Computed values

When AlCs<sub>5</sub>O<sub>4</sub> (space group C2/c, No. 15) is calculated with HSE06, the calculated band gap is 3.03 eV. We ran r²SCAN on Nb<sub>3</sub>Zr<sub>2</sub>C<sub>4</sub>O (space group R-3m, No. 166) and found that its calculated band gap is 0.00 eV. We ran r²SCANh on Al<sub>3</sub>Zn<sub>2</sub>MgSb<sub>3</sub>Te<sub>3</sub> (space group P2<sub>1</sub>, No. 4) and found that its calculated band gap is 2.40 eV. When Nb<sub>2</sub>Ta<sub>4</sub>Ba<sub>5</sub>CsO<sub>18</sub> (space group Pmmm, No. 47) is calculated with r²SCAN, the calculated band gap is 0.00 eV.